DFT results

α-cristobalite SiO2(101) slab bearing 4.9 single silanols (≡Si-OH) per square nanometer of surface, band of the O-H stretch of weakly hydrogen-bonded OH bonded to Hf and Si (one mode per cell) at the reacting site after the step Ge-O-H* + Hf(NMe2)4 → Ge-O-Hf(NMe2)3* + HNMe2 (earlier: GeCl4 binds at O-H and loses Cl as HCl, then H2O replaces the grafted group's Cl with OH, releasing HCl (three times)), 1.6 nm² per periodic cell / r2SCAN+rVV10 (remark: such values missed their lab check in r2SCAN+rVV10; the product may have lower forms) / band position (harmonic approximation): 3662 cm⁻¹ / harmonic frequency with H replaced by D: 2668 cm⁻¹